First-principles data

Task: estimate the DFT (LDA) result for Al1 Cr1 Pt1 (P6_3/mmc) (remark: not the ground state; doubtful: it includes the strain energy of another functional's geometry).
Answer: formation energy -0.33 eV atom⁻¹

Task: estimate the r2SCAN+rVV10 result for Al1 Ga2 N2 Sb1 (P6_3mc) (remark: doubtful).
Answer: DOS within ~0.4 eV of EF 0.181 states/eV per atom

Task: estimate the r2SCAN+D3(BJ) result for C18H14O2Se2 (P-1) (+3% (001) biaxial strain) (remark: doubtful).
Answer: harmonic average of the effective mass of holes over crystal directions 1.147 m₀

Task: estimate the HSE12s result for Co3 Mn5 Ta3 Zn1 (P3m1).
Answer: net magnetic moment μ 1.63 μB per atom